According to transition-state theory on optB88-vdW//r2SCAN+rVV10, the reaction Ru(acac)2(CO)2 → Ru(acac)2(CO)* + CO (Ru(acac)2(CO)2 = bis(acetylacetonato)dicarbonylruthenium) on amorphous SiO2 with 4.1 OH per nm² (1.45 nm² cell, gas at 10 Pa) (remark: r2SCAN+rVV10 missed its lab check on sticking probabilities; one patch of a glass that a learned potential made; the slab has a lower form; with estimated vibrations) has a log10(k/s⁻¹) from the adsorbed state at 250 °C of -6.3. At the HSE06 + transition-state theory with a kT/h prefactor level, regular O atom near the a-SiO2/a-InGaZnO4 interface (1.3 Å into the amorphous InGaZnO4 from interface 1, total charge +1, reaction: O-H → H on another O, sought towards the channel's middle) (remark: one path at one site in one model; may include a change elsewhere in the stack; not checked against measurements) shows an order of magnitude, log10(k/s⁻¹), of the forward rate with zero-point vibrational energy correction at 125 °C of 4.4, an order of magnitude, log10(k/s⁻¹), of the forward rate with zero-point vibrational energy correction at 400 °C of 8.1, a log10 k_−1 (k_−1 in s⁻¹, reverse step, ZPE-corrected) at 125 °C of 7.1 and a log10 k_−1 (k_−1 in s⁻¹, reverse step, ZPE-corrected) at 400 °C of 9.7. According to rev-vdW-DF2, phosphorus replacing one host atom in the outermost plane of the ruthenium (0001) surface (remark: this method missed its lab check on pure metals) has a substitution energy E_sub with PH3 gas minus 3/2 H2 as the P reservoir and solid Ru as the Ru reservoir of -1.70 eV and an impurity segregation energy, E(this site) − E(same site type 4.2 Å deep) of -1.96 eV. According to r2SCAN+rVV10, a theta-Al2O3 (001) slab model (space group C2/m, 8 cation layers, no substrate) (indexed on a 11.8 × 2.9 × 5.6 Å cell, bare) (remark: not checked against measurements) has a mean bond distance from surface O to its 2 nearest-neighbor cations of 1.66 Å, a mean Bader charge q_B of μ_2-O at the surface of -1.61 e, a mean bond distance from surface O to its 3 nearest-neighbor cations of 1.86 Å, a mean Bader charge q_B of μ_3-O at the surface of -1.66 e, a mean bond distance from surface O to its 4 nearest-neighbor cations of 1.98 Å and a mean Bader charge q_B of μ_4-O at the surface of -1.68 e. At the ωB97X-D3(BJ) level, the product complex of the gas-phase reaction CoCp(CO)2 + Si(CH3)(OSiH3)3 → Co(CH3)(CO)2 + Si(OSiH3)3(cyclo[CHCHCHCHCH]) (singlet; second reactant: a molecular model of a methyl; surface modeled: a low-k organosilicate) shows a Si-C internuclear distance for the bond formed in going from reactants to products of 1.86 Å and a MBO of the Si–C bond that forms in the reaction of 1.06. According to DFT (r2SCAN), B_Si at the 60° perfect dislocation in cubic silicon (Fd-3m, cubic) (Burgers vector 1/2⟨110⟩, line along ⟨110⟩, glide plane (111), core structure: glide set, with a 5/7 ring and its core atoms paired along the line, one defect per 15.4 Å of line) (remark: this method missed its lab check) has a segregation energy to the dislocation with E_F at VBM + 0.21 eV, sign chosen so that positive means attraction of 0.56 eV and a segregation energy to the dislocation with E_F at VBM + 0.34 eV, sign chosen so that positive means attraction of 0.56 eV. According to scalar-relativistic r2SCAN, an isolated pair of neutral Ti and Re atoms (lowest electronic state found, the interaction energy over the bare nuclei's repulsion) (remark: not checked against measurements; r2SCAN's free Ti atom has a configuration that isn't the lowest in CCSD(T); lacks spin-orbit coupling, which matters here) has a screening function φ(1.6 Å) of 7.41e-06, a screening function φ(1.8 Å) of -0.000215 and a screening function φ(2 Å) of -0.000275. At the ωB97M-V//r2SCAN+rVV10 level, H2 adsorbed on a full inhibitor layer of 3-hexyne (bound by hexyne + H* → C6H11*; 2.5 per nm²) on amorphous HfO2 with 6.7×10¹⁴ OH/cm² (1.19 nm² cell) (remark: r2SCAN+rVV10 missed its lab check on layers' densities and losses; one patch of a glass that a learned potential made) shows a molecular adsorption energy (negative if bound) of -0.16 eV.